First-principles data

(10-17)-oriented Hf3YKCN4 surface (R3m)
functional: r²SCAN
remark: may be polar
surface formation energy: 1.56 J m⁻²

(110)-oriented half-Heusler IrTaGe surface
functional: r2SCAN+rVV10
surface formation energy: 2.88 J m⁻²

(001)-oriented MgCaSi surface (Pnma)
functional: r²SCAN
surface formation energy: 0.93 J m⁻²

(2-12)-oriented Ti4Sc7N12 surface (P1)
functional: r²SCAN
surface formation energy: 1.30 J m⁻²

(01-15)-oriented GaBiO2 surface (R-3m)
functional: r²SCAN
surface formation energy: 0.23 J m⁻²

(210)-oriented HgTe2 surface (Pa-3)
functional: r2SCAN+rVV10
remark: perhaps lowered by a distortion
surface formation energy: 0.26 J m⁻²

(101)-oriented Nb19Ge5 surface (P2/m)
functional: r²SCAN
surface formation energy: 2.25 J m⁻²

(010)-oriented HBr surface (Pnma)
functional: r2SCAN+D4
surface formation energy: 0.07 J m⁻²

NaInS2 (R-3m), (10-17) surface
functional: r²SCAN
surface formation energy: 0.43 J m⁻²

(061)-oriented V3N surface (Cmc21)
functional: r²SCAN
surface formation energy: 2.43 J m⁻²

(001)-oriented NiCo3Fe8 surface (P4/mmm)
functional: r²SCAN
surface formation energy: 2.70 J m⁻²

(10-14)-oriented Na2N3Cl surface (R-3m)
functional: r2SCAN+rVV10
surface formation energy: 0.22 J m⁻²

(116)-oriented AlY3Si5 surface (I41md)
functional: PBEsol
surface formation energy: 0.85 J m⁻²

LiBeSb (P63mc), (0001) surface
functional: r2SCAN+rVV10
surface formation energy: 0.65 J m⁻²

MgAuGa (P-62m), (10-11) surface
functional: r2SCAN+rVV10
surface formation energy: 1.04 J m⁻²

(22-43)-oriented Cd2Sc surface (P6222)
functional: r²SCAN
surface formation energy: 0.88 J m⁻²

(111)-oriented GaZn3Pt4 surface (Pmmm)
functional: r2SCAN+rVV10
surface formation energy: 1.68 J m⁻²

Rb2Pd (Fm-3m), (110) surface
functional: r²SCAN
surface formation energy: 0.18 J m⁻²

RuIr2ZnGa2SnGe (Pnn2), (013) surface
functional: r²SCAN
surface formation energy: 1.42 J m⁻²

(103)-oriented Bi3SrBa6F8 surface (P4/mmm)
functional: PBEsol
surface formation energy: 0.47 J m⁻²

(010)-oriented V2NiO6 surface (P21/c)
functional: r2SCAN+U
surface formation energy: 0.75 J m⁻²

CsAgCdTe2 (Pnma), (302) surface
functional: r2SCAN+rVV10
surface formation energy: 0.41 J m⁻²

Rb2WO3(TeO3) (P213), (211) surface
functional: r²SCAN
remark: perhaps lowered by a distortion
surface formation energy: 0.43 J m⁻²

(021)-oriented B4O5N3H7 surface (P21)
functional: r2SCAN+rVV10
surface formation energy: 0.21 J m⁻²

PbBiFeTiO6 (R3), (01-12) surface
functional: r2SCAN+U
surface formation energy: 0.78 J m⁻²

(101)-oriented SnCo2Zr2Te surface (I-42d), nonmagnetic calculation
functional: r2SCAN+rVV10
surface formation energy: 2.09 J m⁻²

(11-20)-oriented NiFe3 surface (R-3m)
functional: r²SCAN
surface formation energy: 2.47 J m⁻²

Pb6UO12 (R3), (10-11) surface
functional: r²SCAN
surface formation energy: 0.38 J m⁻²

Bi4Ta6Nb12O13 (P4/mmm), (001) surface
functional: r²SCAN
surface formation energy: 0.40 J m⁻²

SrLaMnNbO6 (Pc), (010) surface
functional: r2SCAN+U
surface formation energy: 1.07 J m⁻²

(12-32)-oriented Al2Sr3O6 surface (R-3c)
functional: r²SCAN
surface formation energy: 1.27 J m⁻²

(101)-oriented Ge7Se surface (P2/m)
functional: r²SCAN
surface formation energy: 0.84 J m⁻²